{"compound": "lanthanum tristannide (100) [Pm-3m]/hafnium oxide (11-1) [P21/c] interface", "method": "r2SCAN+rVV10", "shortest nearest-neighbour distance across the interface [Å]": 2.55, "interface dipole [eV]": -0.155}
{"compound": "lanthanum oxysulfide (0001) [P-3m1] grown on silicon(111) [Fd-3m], fit 3", "method": "r2SCAN+rVV10 with HSE06 band edges", "VBO (La2O2S relative to Si) [eV]": -2.13, "CBO (La2O2S relative to Si) [eV]": 0.838}